Computed values

## hexagonal Cr2AlC(0001)/monoclinic Ta2O5(100) interface
r2SCAN+rVV10 with HSE06 band edges results
remark: this method failed a lab check: a barrier's change between two metals on one substrate
electron barrier: 0.442 eV
hole barrier: 4.24 eV

## fluorite-type NiSi2(110)/triclinic In4Sn3O12(100) interface
r2SCAN+rVV10 with HSE06 band edges results
remark: this method failed a lab check: a barrier's change between two metals on one substrate
electron barrier: -0.564 eV
hole barrier: 3.34 eV

## P-3m1 Ag2F(10-10) on R-3m CuAlO2(01-12)
r2SCAN+rVV10 with HSE06 band edges results
remark: this method failed a lab check: a barrier's change between two metals on one substrate
electron barrier: 2.48 eV
hole barrier: 1.02 eV

## monolayer HfS2 on Mg(0001)
r2SCAN+rVV10 with HSE06 band edges results
remark: this method failed a lab check: a barrier's change between two contacts, against spectra
electron barrier: 0.252 eV
hole barrier: 1.80 eV

## CrB-type TaB(010)/rhombohedral B6As(10-11) interface
r2SCAN+rVV10 with HSE06 band edges results
remark: this method failed a lab check: a barrier's change between two metals on one substrate
electron barrier: 1.41 eV
hole barrier: 1.98 eV

## hexagonal Ti(0001)/rhombohedral Cs2O(0001) interface, lattice match 2
r2SCAN+rVV10 with HSE06 band edges results
remark: this method failed a lab check: a barrier's change between two metals on one substrate
electron barrier: 1.67 eV
hole barrier: 0.602 eV

## fcc Ag(100)/cubic BaS(100) interface
r2SCAN+rVV10 with HSE06 band edges results
remark: this method failed a lab check: a barrier's change between two metals on one substrate
electron barrier: 0.772 eV
hole barrier: 2.29 eV

## cubic LaZn(110)/cubic BAs(110) interface
r2SCAN+rVV10 with HSE06 band edges results
remark: this method failed a lab check: a barrier's change between two metals on one substrate
electron barrier: 1.38 eV
hole barrier: 0.371 eV

## fcc Rh(100)/hexagonal GaN(11-20) interface
r2SCAN+rVV10 with HSE06 band edges results
remark: this method failed a lab check: a barrier's change between two metals on one substrate
electron barrier: 1.48 eV
hole barrier: 1.72 eV

## As(0001)/1L MoTe2 contact
r2SCAN+rVV10 with HSE06 band edges results
remark: this method failed a lab check: a barrier's change between two contacts, against spectra
electron barrier: 0.460 eV
hole barrier: 0.916 eV

## orthorhombic AuSn4(010)/rock-salt MgO(100) interface
r2SCAN+rVV10 with HSE06 band edges results
remark: this method failed a lab check: a barrier's change between two metals on one substrate
electron barrier: 4.16 eV
hole barrier: 2.53 eV

## I41/amd Sn(110) on P63mc AlN(0001)B, fit 3
r2SCAN+rVV10 with HSE06 band edges results
remark: this method failed a lab check: a barrier's change between two metals on one substrate
electron barrier: 2.53 eV
hole barrier: 3.11 eV